First-principles data

Calculations on the etch step (*N)2(*NH)SiF + HF(g) → (*N)(*NH)SiF2 + *NH (HF breaking the Si-N back bond (to *N)) on a-Si₃N₄ (4.3 F nm⁻², 4.3 NH nm⁻²) (site: Si, initial bonds: F 1.59 Å, N 1.69 Å, N 1.80 Å, N 1.84 Å, bond broken: 1.80 Å, cell area: 1.16 nm²) with r2SCAN+rVV10 (remark: this method missed its lab check on barriers; a ligand bridges two atoms, which the equation doesn't show; its edge-sharing tetrahedra may be unusually reactive; one patch of a glass that a learned potential made; one site of one small amorphous model; the surface is metastable, as it has a lower form) yield a reverse barrier of 1.05 eV.
With ωB97M-V//r2SCAN+rVV10, we obtain for the etch step CF4(g) → CF3 (on 1 O and 1 Ti) + F (on 1 Ti), with the surface's Ti-O parted (CF4 breaking its C-F bond) on bare anatase TiO2(001) (1.28 nm² cell) (remark: not checked against measurements; a higher saddle may lie on the way; the saddle covers only a later part of the step; the saddle covers only part of the step; the surface is metastable, as it has a lower form) a reverse barrier of 4.24 eV.
With HISS, we obtain for a C_3≡Si• defect near the interface of SiO₂ on the polar faces of 4H-SiC (0.8 Å into the 4H-SiC from interface 1, the Si face, (0001), of 4H-SiC against SiO2, total charge 0, reaction: Si-H + H′2 → Si-H′ + HH′) (remark: one path at one site in one model; an end point may not be fully relaxed; the products have a lower arrangement; the same calculation in HSE06 missed its lab check) a reverse barrier of 2.90 eV.
Calculations on the reaction N-H* + AlH3(NMe3) → N-AlH2(NMe3)* + H2 (first ligand exchange) on NH₂/H-terminated AlN(101̄0) (one NH₂ per surface Al, one H per surface N) (lateral cell size 0.93 nm²) with r2SCAN+rVV10 (remark: this method missed its lab check on barriers; a higher saddle may lie on the way; a lower path may exist; other bonds change too) yield a reverse barrier (from the adsorbed products) of 1.89 eV.
With RPBE//r2SCAN+rVV10, we obtain for the etch step (*Ge)2(*GeCl)SiCl + Cl(g) → (*Ge)(*GeCl)SiCl2 + *Ge• (Cl• breaking the Si-Ge back bond, from the Si side; Ge in place of three of the site's Si neighbours) on Si(100)-(2×1) slab fully Cl-capped at the dimers, one Cl per dimer atom (A = 1.18 nm² per surface cell) (remark: r2SCAN+rVV10 missed its lab check on barriers; its electronic state is in doubt; semilocal DFT tends to lower or remove radicals' barriers; the saddle covers only part of the step; the saddle may be that of another motion) a reverse barrier (from an intermediate) of 0.43 eV.
Calculations on a trivalent silicon center bonded to two Si and one O near the interface of (001) silicon with a SiO₂ interlayer capped by HfO₂ (model 2) (0.5 Å into the Si from interface 1, the upper (001) face of Si against SiO2, total charge 0, reaction: Si• + NH3 → Si-NH2 + H) with r2SCAN+rVV10 (remark: one path at one site in one model; the bonds that change differ from those named; the released atom ends up bonded, not free; not checked against measurements) yield a reverse barrier of 1.42 eV.
With HSE06-D3(BJ)//r2SCAN+rVV10, we obtain for the reaction SiH4(g) + NH2* → NH(SiH3)* + H2(g) (exchange with a surface group; the molecule's Si atom gives one of its own H atoms to the leaving group, and takes the surface's) at a surface Ga atom on otherwise clean GaN(10-10) (a neighbouring N bears H, 1.32 nm² cell) (remark: not checked against measurements; a higher saddle may lie on the way; other bonds change too; the reference surface relaxed to a lower form; the saddle covers only a later part of the step; the saddle covers only part of the step; the surface rearranged as it relaxed) a reverse barrier (from the adsorbed products) of 1.98 eV.
Calculations on the etch step (*NH)2(*O)Si(OH) + HCl(g) → (*NH)2SiCl(OH) + *OH (HCl breaking the Si-O back bond) on Si₂N₂O (amorphous, surface groups per nm²: 1.7 NH₂, 3.4 OH, 3.4 NH) (central Si with r(Si–O) = 1.62, 1.66 Å and r(Si–N) = 1.70, 1.73 Å before reaction, scissile bond 1.66 Å, A_cell = 1.18 nm²) with RPBE//r2SCAN+rVV10 (remark: r2SCAN+rVV10 missed its lab check on barriers; a higher saddle may lie on the way; its edge-sharing tetrahedra may be unusually reactive; one patch of a glass that a learned potential made; one site of one small amorphous model; the saddle covers only a later part of the step; the saddle covers only part of the step; the surface is metastable, as it has a lower form) yield a reverse barrier of 1.20 eV.
Calculations on a regular aluminum–oxygen bond near the interface of amorphous Al₂O₃ on SnO(001) (0.4 Å into the amorphous Al2O3 from interface 1, total charge 0, reaction: Al-O + H2 → Al-H + H-O) with RPBE (remark: one path at one site in one model; an end point may not be fully relaxed; may include a change elsewhere in the stack; the products have a lower arrangement; no saddle lies above both ends; not checked against measurements) yield a reverse barrier of 0.00 eV.
With r2SCAN+rVV10, we obtain for a near-interface Ge dangling bond with two Si and one Ge back-bonds at SiO₂ on strain-relaxed Si₀.₇₅Ge₀.₂₅(001) (1.4 Å into the Si0.75Ge0.25 from interface 1, total charge 0, reaction: Ge• + H2O → Ge-OH + H) (remark: one path at one site in one model; the released atom ends up bonded, not free; more than one step, with one saddle converged; the products have a lower arrangement; not checked against measurements) a reverse barrier of 0.84 eV.
Calculations on the etch step (*Si)Ge(OH)3 + H2O(g) + H2O(g) → *SiH + Ge(OH)4(g) + H2O(g) (H2O breaking the last Ge-Si back bond, with a second H2O as the proton's relay; once the site has reacted with 2 H2O) on Si0.5Ge0.5(100)-(2×1), with one H on each dimer atom (at the Ge that starts bonded to O at 1.78, O at 1.79, O at 1.80 and Si at 2.39 Å, whose 2.39 Å bond breaks, 1.22 nm² cell) with r2SCAN+rVV10 (remark: this method missed its lab check on barriers; a lower path may exist; may include the relief of strain in an etched pit; one random arrangement of the alloy) yield a reverse barrier (from the adsorbed products) of 1.64 eV.
With RPBE, we obtain for a near-interface Si dangling bond with three O back-bonds at SiO₂/Si(001) (3.1 Å into the amorphous SiO2 from interface 1, total charge 0, reaction: Si• + HF → Si-F + H) (remark: one path at one site in one model; the products have a lower arrangement; not checked against measurements) a reverse barrier of 1.37 eV and a reaction energy (final less initial state) of -0.58 eV.
With RPBE, we obtain for an O vacancy near the interface of amorphous SiO₂ on single-layer MoS₂ (8.0 Å into the amorphous SiO2 from interface 1, total charge 0, reaction: Si-Si + a free H atom → Si• + H-Si, or a bridge of H) (remark: one path at one site in one model; may include a change elsewhere in the stack; not checked against measurements) a reverse barrier of 2.03 eV.
With DFT (r2SCAN), we obtain for Ge DB with Ge_2O backbonding near the HfO₂/Ge(001) interface (0.4 Å into the Ge from interface 2, the lower (001) face of Ge against HfO2, total charge 0, reaction: among the atoms of Ge-H + HF, a step that breaks Ge-H, O-Hf, Hf-O, O-H and Hf-F and forms Ge-F, Hf-O and H-H) (remark: one path at one site in one model; a more direct path may be much lower; an end point may not be fully relaxed; may include a change elsewhere in the stack; the climb out of an intermediate well exceeds this barrier; more than one step, with one saddle converged; not checked against measurements) a reverse barrier of 0.21 eV.
Calculations on an O vacancy near the interface of amorphous HfO₂ on single-layer MoS₂ (6.1 Å into the amorphous HfO2 from interface 1, total charge +2, reaction: H in the O vacancy + H on a nearby anion → the vacancy + H2) with HSE06+D3(BJ) (remark: one path at one site in one model; the products have a lower arrangement; not checked against measurements) yield a reverse barrier of 0.08 eV.
Calculations on the reaction H2 → H* + H* (dissociative adsorption) on bare β-Ga₂O₃(010) (lateral cell area of 1.37 nm²) with HSE06-D3(BJ)//r2SCAN+rVV10 (remark: r2SCAN+rVV10 missed its lab check on barriers; a product with both H on O may be much lower) yield a reverse barrier of 0.91 eV.
Calculations on the etch step (*C)3CF + F(g) → (*C)2CF2 + *C• (F• breaking the C-C back bond) on F-terminated diamond(111) with one F per top C atom (A = 0.88 nm² per surface cell) with rev-vdW-DF2//r2SCAN+rVV10 (remark: r2SCAN+rVV10 missed its lab check on barriers; its electronic state is in doubt; semilocal DFT tends to lower or remove radicals' barriers) yield a reverse barrier of 0.61 eV.
With hybrid DFT (HSE06), we obtain for an arsenic dangling bond backed by two Ga atoms and one As atom, near an Al2O3/GaAs(001) (As-terminated) interface (1.6 Å into the GaAs from interface 2, the lower As-terminated (001) face of GaAs against Al2O3, total charge 0, reaction: As• + NH3 → As-NH2 + H) (remark: one path at one site in one model; the released atom ends up bonded, not free; an end point may not be fully relaxed; more than one step, with one saddle converged; not checked against measurements) a reverse barrier of 1.10 eV.
Calculations on an O vacancy near the interface of amorphous HfO2 on amorphous SiO2 (2.9 Å into the amorphous HfO2 from interface 2, total charge +1, reaction: H in the O vacancy → the vacancy + H on a nearby anion) with DFT (r2SCAN) (remark: one path at one site in one model; the products have a lower arrangement; not checked against measurements) yield a reverse barrier of 0.06 eV and a reaction energy (final less initial state) of 3.24 eV.
With HSE06-D3(BJ)//r2SCAN+rVV10 with a ωB97M-V cluster correction, we obtain for the etch step (*O)SiF3 + HF(g) → *OH + SiF4(g) (HF breaking the last Si-O back bond, with a neighbouring group of the surface as the proton's relay; once the site has reacted with 2 HF) on α-quartz SiO2(10-10) with 7.6 vicinal silanols per nm² (1.31 nm² cell) (remark: r2SCAN+rVV10 missed its lab check on barriers; a higher saddle may lie on the way; other bonds change too; the saddle covers only a later part of the step; the saddle covers only part of the step) a reverse barrier (from the adsorbed products) of 0.55 eV.
Calculations on the etch step (*Ge)GeH3 + *Ge-H → *Ge + *Ge + GeH4(g) (GeH4 leaving, with a neighbour's H; once the site has reacted with 2 H2) on Ge(111):H (1 H per top Ge) (1.25 nm² slab model) with RPBE//r2SCAN+rVV10 (remark: r2SCAN+rVV10 missed its lab check on barriers; may include the relief of strain in an etched pit) yield a reverse barrier (from the adsorbed products) of 0.83 eV.
Calculations on the reaction In(CH3)3(g) + H* → In(CH3)2* + CH4(g) (exchange with a surface group; the molecule's C atom bonds to the surface group's H atom, and the rest of the molecule stays on the surface) at a surface In atom on InN(0001):H (75% H coverage of the top-layer atoms, lateral cell area 1.30 nm²) with HSE06-D3(BJ)//r2SCAN+rVV10 (remark: not checked against measurements; a carrier lies partly on the slab's underside; its electronic state is in doubt; other bonds change too; the product isn't quite the equation's) yield a reverse barrier (from the adsorbed products) of 1.90 eV.
With ωB97M-V//r2SCAN+rVV10, we obtain for the reaction Mg (adatom) + Ga (top layer) → Mg (top layer) + Ga (adatom) (an adatom's exchange into the top layer) on clean (110)-oriented GaP surface (lateral cell area of 1.25 nm²) (remark: not checked against measurements) a reverse barrier of 1.16 eV.
With r2SCAN+rVV10, we obtain for the etch step SF6(g) → 4 F (each on 1 Si) + SF2 (on 1 C) (SF6 breaking its S-F bond) on 4H-SiC(112̄0), bare (A = 1.07 nm² per surface cell) (remark: not checked against measurements; a spin crossing wasn't calculated; its electronic state is in doubt) a reverse barrier of 10.12 eV.
With RPBE//r2SCAN+rVV10, we obtain for the reaction O-H* + Ti(OiPr)4 → O-Ti(OiPr)3* + iPrOH (first ligand exchange) on chlorinated α-Al2O3(0001), with 5.1 terminal Cl and 5.1 bridging OH per nm² (1.37 nm² cell) (remark: r2SCAN+rVV10 missed its lab check on barriers; a higher saddle may lie on the way; a lower path may exist; the saddle covers only a later part of the step; the saddle covers only part of the step) a reverse barrier (largest rise from a minimum to a saddle) of 2.37 eV.
Calculations on the reaction O-BCl2* + H2O → O-BCl(OH)* + HCl (co-reactant's ligand exchange; following O-H* + BCl3 → O-BCl2* + HCl; the grafted B is bonded to two O of the surface) on monoclinic HfO₂(1̄11) hydroxylated to 2.3 terminal OH/nm² and 2.3 bridging OH/nm² (lateral cell size 1.31 nm²) with HSE06-D3(BJ)//r2SCAN+rVV10 (remark: r2SCAN+rVV10 missed its lab check on barriers; other bonds change too; the barrier may be largely the molecule's release from another site; the reference surface relaxed to a lower form) yield a reverse barrier (from the adsorbed products) of 0.65 eV.
Calculations on the oxygen monovacancy in the near-interface region of HfO₂/SiO₂ on (001) Si₀.₇₅Ge₀.₂₅ under Si-matched in-plane strain (2.6 Å into the amorphous SiO2 from interface 1, the upper (001) face of Si0.75Ge0.25 against SiO2, total charge 0, reaction: among the atoms of Si-Si + HF, a step that breaks F-H and forms Hf-O, O-Hf, Si-H and Si-F) with HISS (remark: one path at one site in one model; a more direct path may be much lower; not checked against measurements) yield a reverse barrier of 4.92 eV.
With hybrid DFT (HSE06), we obtain for an O vacancy near the interface of SiO₂ on Si₀.₅Ge₀.₅(001) strained to Si (5.7 Å into the amorphous SiO2 from interface 1, total charge 0, reaction: Si-Si + HF → Si-F + H-Si) (remark: one path at one site in one model; not checked against measurements) a reverse barrier of 3.86 eV.